First-principles data

At the DFT-r2SCAN level, a neutral missing Cr atom (14-fold site) in Cr8Ru in I4/mmm, #139 (supercell of 27 atoms) shows a mean outward relaxation of the nearest neighbours around the defect of -0.005 Å and a greatest distance moved by any host atom of 0.027 Å.
According to DFT-r2SCAN, a neutral missing Al atom (9-fold site) in FeAl3Si2 in I4cm, #108 (supercell of 24 atoms) has a mean outward relaxation of the nearest neighbours around the defect of -0.065 Å and a greatest distance moved by any host atom of 0.349 Å.
According to DFT-r2SCAN, a neutral N vacancy (next to 2 In, 2 Sc and 2 Y) in Y2Sc5InN8 in P4/mmm (32-atom cell) has a mean outward relaxation of the nearest neighbours around the defect of 0.037 Å and a greatest distance moved by any host atom of 0.125 Å.
According to DFT-r2SCAN, a neutral Zr vacancy (4-fold site) in Zr2TiN2 in C2/m (30-atom cell) has a mean outward relaxation of the nearest neighbours around the defect of 0.075 Å and a greatest distance moved by any host atom of 0.126 Å.
At the DFT-r2SCAN level, a neutral Hg-on-Te antisite (3-fold site) in Cd2HgTe3 in C2 (24-atom cell) shows a mean outward relaxation of the nearest neighbours around the defect of 0.064 Å and a greatest distance moved by any host atom of 0.967 Å.
According to DFT-r2SCAN, a neutral As vacancy (site 2 of 6) in Ga4PAs3 in P3m1 (48-atom cell) has a mean outward relaxation of the nearest neighbours around the defect of -0.267 Å and a greatest distance moved by any host atom of 0.289 Å.
At the DFT-r2SCAN level, a neutral Pt vacancy (next to 6 Co, 2 Ni and 4 Pt) in Co5Pt6Ni in Immm (36-atom cell) shows a mean outward relaxation of the nearest neighbours around the defect of -0.060 Å and a greatest distance moved by any host atom of 0.076 Å.
According to DFT-r2SCAN, a neutral Se antisite on the S site (site 3 of 3) in Mg2Cd6S3Se5 in Cm, #8 (supercell of 32 atoms) has a mean outward relaxation of the nearest neighbours around the defect of 0.079 Å and a greatest distance moved by any host atom of 0.101 Å.
At the r2SCAN+D3(BJ) level, a neutral missing In atom (site 2 of 4) in ordered InSe0.5S0.5 in P63mc, #186 (supercell of 48 atoms) shows a mean outward relaxation of the nearest neighbours around the defect of 0.068 Å and a greatest distance moved by any host atom of 1.200 Å.
At the DFT-r2SCAN level, a neutral missing Mg atom (site 3 of 4) in ordered Mg0.8Cd0.2Te in Cm, #8 (supercell of 30 atoms) shows a mean outward relaxation of the nearest neighbours around the defect of -0.060 Å and a greatest distance moved by any host atom of 0.102 Å.
At the DFT-r2SCAN level, a neutral missing Ta atom (site 3 of 3) in Ta3W3Mo in Cm, #8 (supercell of 28 atoms) shows a mean outward relaxation of the nearest neighbours around the defect of -0.035 Å and a greatest distance moved by any host atom of 0.071 Å.
According to DFT-r2SCAN, a neutral missing Ga atom (next to 8 Ga, 2 Hf and 2 Sc) in ScHfGa6 in P4/mmm, #123 (supercell of 32 atoms) has a mean outward relaxation of the nearest neighbours around the defect of -0.048 Å and a greatest distance moved by any host atom of 0.114 Å.